Calculated properties

In₂ZrCl₆ (P3̄m1) by r2SCAN+rVV10 -> calculated band gap 2.81 eV